Calculated properties

Calculations on Cs2GeCS (space group P-6m2) with PBE+D3(BJ) yield a density of states within about 0.4 eV of the Fermi energy of 0.491 states/eV per atom.

Calculations on CoNi2Si6 (space group P-3m1, no. 164) with DFT-LDA (remark: doubtful) yield a density of states within about 0.4 eV of the Fermi energy of 0.231 states/eV per atom.

Calculations on B substituting for C in Hf2InC MAX phase (space group P63/mmc) (25% B) with WC yield a density of states within about 0.4 eV of the Fermi energy of 0.337 states/eV per atom.

Calculations on NbSe4TaTe4 (space group P2, no. 3) with PBE+SOC yield a density of states within about 0.4 eV of the Fermi energy of 0.316 states/eV per atom.